C at an interstitial site near the interface between (11̄00)-oriented 4H-SiC and its SiO₂ overlayer, 3.9 Å into the 4H-SiC from interface 1, bonded to 1 C + 2 Si at charge +2, bonded to 1 C + 3 Si at charge -2; TASK (remark: one site in one model; the same calculation in HSE06 missed its lab check); transition level above valence band of 4H-SiC (+2/+1): 0.64 eV; transition level above valence band of 4H-SiC (+1/0): 1.23 eV; transition level above valence band of 4H-SiC (0/-1): 2.10 eV; transition level above valence band of 4H-SiC (-1/-2): 2.57 eV
cobalt (Fm3̄m), isolated [100] wire in vacuum, 0.59 nm in diameter,, 9 atoms per period; r²SCAN on rescaled PBEsol geometries (remark: this method missed its lab check on elements' work functions); work function: 4.03 eV
adsorbed layer of Ru atoms on Al-terminated RuAl(100), in-plane cell area 1.07 nm²; optB88-vdW//rev-vdW-DF2 (remark: not checked against measurements); mean formation energy per adsorbate (0.9 per nm², against Ru(s)): 1.37 eV
IGZO (P2/m), complex of an interstitial H atom and a native O interstitial (Hᵢ–Oᵢ), no cation disorder, net spin moment 1 μB in charge state +2 and 0 μB in charge state +1, charge state +1 being a metastable configuration; DFT (r2SCAN) (remark: the pair isn't bound at some charges; one vibration describes it poorly; one charge would lose its carrier to a band; from an extrapolated curve; such values missed their lab check); Huang Rhys factor (charge +2, from the geometry of charge +1): 20